{"compound": "cyclic adsorbate cyclo[CH2CH2CH2CH2CH2] on a Mo(111) slab", "method": "detailed balance with unit sticking on r2SCAN+rVV10//rev-vdW-DF2", "remark": "the same calculation in rev-vdW-DF2 missed its lab check on binding energies", "lg(k_des/s⁻¹) at T = 200 °C": 8.8, "lg(k_des/s⁻¹) at T = 300 °C": 9.9, "lg(k_des/s⁻¹) at T = 400 °C": 10.7}